Simulation summary

crystal; system; theory; remark; result
glassy Na2Si2O5; one Ar atom, at one cell's bottleneck, in a ring of 2 Na, 5 Si and 7 O atoms, centred 1.3 Å from the nearest atom of the undisturbed glass, closest contact Ar to O 2.60 Å; r2SCAN+rVV10; "not checked against measurements; a learned potential made the glass; bonds of the glass change"; "barrier to permeation (highest point of the easiest path through the glass, relative to the free gas) 1.44 eV; barrier to diffusion (highest point of the easiest path through the glass, relative to the lowest site) 1.38 eV; zero-point correction to the barrier to permeation 0.03 eV"
glassy GeSe2; one HF molecule, at one cell's bottleneck, in a ring of 10 Ge and 10 Se atoms, centred 2.55 Å from the nearest atom of the undisturbed glass, closest contact H to Se 2.11 Å; r2SCAN on r2SCAN+rVV10 geometries; "not checked against measurements; a learned potential made the glass"; "barrier to permeation (highest point of the easiest path through the glass, relative to the free gas) 0.12 eV; barrier to diffusion (highest point of the easiest path through the glass, relative to the lowest site) 0.44 eV"
amorphous GeS2; one CH4 molecule, at one cell's bottleneck, in a ring of 12 Ge and 12 S atoms, centred 2.61 Å from the nearest atom of the undisturbed glass, closest contact H to S 2.55 Å; r2SCAN on r2SCAN+rVV10 geometries; "not checked against measurements; a learned potential made the glass"; "barrier to permeation (highest point of the easiest path through the glass, relative to the free gas) 0.51 eV; barrier to diffusion (highest point of the easiest path through the glass, relative to the lowest site) 0.62 eV"
glassy Ga2O3; one Ne atom; PBE0-D3(BJ) on r2SCAN+rVV10 geometries; "not checked against measurements; a learned potential made the glass; in some cells the barrier is only a lower bound for its path, or one of the path's saddles is unconfirmed, so the barrier may be too low, or a lower path may be missing"; "barrier to permeation (highest point of the easiest path through the glass, relative to the free gas, median over 5 cells) 2.47 eV; barrier to diffusion (highest point of the easiest path through the glass, relative to the lowest site, median over 5 cells) 2.39 eV"
amorphous TiSi2O6; one N2 molecule, at one cell's bottleneck, in a ring of 2 Ti, 4 Si and 6 O atoms, centred 1.89 Å from the nearest atom of the undisturbed glass, closest contact N to O 2.52 Å; r2SCAN+rVV10; "not checked against measurements; a learned potential made the glass"; "barrier to permeation (highest point of the easiest path through the glass, relative to the free gas) 1.03 eV; barrier to diffusion (highest point of the easiest path through the glass, relative to the lowest site) 1.32 eV; zero-point correction to the barrier to permeation 0.06 eV"
amorphous Zr2Al2O7; one Ar atom, at one cell's bottleneck, in a ring of 6 Zr and 6 O atoms, centred 1.05 Å from the nearest atom of the undisturbed glass, closest contact Ar to O 2.49 Å; r2SCAN on r2SCAN+rVV10 geometries; "not checked against measurements; a learned potential made the glass; bonds of the glass change; one of the path's saddles is unconfirmed, so the barrier may be too low; a lower path may be missing"; "barrier to permeation (highest point of the easiest path through the glass, relative to the free gas) 7.18 eV; barrier to diffusion (highest point of the easiest path through the glass, relative to the lowest site) 4.75 eV"
glassy ZrO2; one triplet O2 molecule, at one cell's bottleneck, centred 1.53 Å from the nearest atom of the undisturbed glass, closest contact O to Zr 2.12 Å; r2SCAN+rVV10; "not checked against measurements; a learned potential made the glass; bonds of the glass change; the search can miss sites where the gas takes an electron or reacts; for the intact gas, which may also react with the glass; the gas reacts beyond the saddle; a lower path may be missing"; "barrier to permeation (highest point of the easiest path through the glass, relative to the free gas) 4.20 eV; zero-point correction to the barrier to permeation 0.07 eV"
amorphous Si36O75H6 cell representing SiO2 with one OH per six silicon atoms; one NO molecule, at one cell's bottleneck, in a ring of 10 Si and 10 O atoms, centred 2.34 Å from the nearest atom of the undisturbed glass, closest contact N to O 2.51 Å; r2SCAN+rVV10; "not checked against measurements; the glass is a bond-switching model; the search can miss sites where the gas takes an electron or reacts"; "barrier to permeation (highest point of the easiest path through the glass, relative to the free gas) 0.18 eV; barrier to diffusion (highest point of the easiest path through the glass, relative to the lowest site) 0.54 eV; zero-point correction to the barrier to permeation 0.04 eV"
glassy MgAl2O4; one H2O molecule, at one cell's bottleneck, centred 1.09 Å from the nearest atom of the undisturbed glass, closest contact H to O 1.47 Å; r2SCAN on r2SCAN+rVV10 geometries; "not checked against measurements; a learned potential made the glass; bonds of the glass change; for the intact gas, which may also react with the glass; the gas reacts beyond the saddle"; "barrier to permeation (highest point of the easiest path through the glass, relative to the free gas) 2.62 eV; barrier to diffusion (highest point of the easiest path through the glass, relative to the lowest site) 2.67 eV"
glassy Sc2O3; one H2 molecule; PBE0-D3(BJ) on r2SCAN+rVV10 geometries; "not checked against measurements; a learned potential made the glass; for the intact gas, which may also react with the glass; in some cells the top is approximate, as no saddle converged, or a lower path may be missing"; "barrier to permeation (highest point of the easiest path through the glass, relative to the free gas, median over 5 cells) 1.83 eV; barrier to diffusion (highest point of the easiest path through the glass, relative to the lowest site, median over 5 cells) 1.39 eV"
amorphous Si:H at 10 at.% H concentration (cell composition H12Si108); one Kr atom, at one cell's bottleneck, in a ring of 8 Si atoms, centred 1.65 Å from the nearest atom of the undisturbed glass, closest contact Kr to H 2.54 Å; r2SCAN on r2SCAN+rVV10 geometries; "not checked against measurements; a learned potential made the glass; bonds of the glass change; a lower path may be missing"; "barrier to permeation (highest point of the easiest path through the glass, relative to the free gas) 6.24 eV; barrier to diffusion (highest point of the easiest path through the glass, relative to the lowest site) 5.77 eV"
silicon-rich hydrogenated amorphous silicon nitride (SiN:H) with 13% H (modelled as Si52N56H16); one Ar atom, at one cell's bottleneck, in a ring of 6 Si and 5 N atoms, centred 0.92 Å from the nearest atom of the undisturbed glass, closest contact Ar to N 2.52 Å; r2SCAN on r2SCAN+rVV10 geometries; "not checked against measurements; the glass is a bond-switching model; bonds of the glass change"; "barrier to permeation (highest point of the easiest path through the glass, relative to the free gas) 6.04 eV; barrier to diffusion (highest point of the easiest path through the glass, relative to the lowest site) 5.63 eV"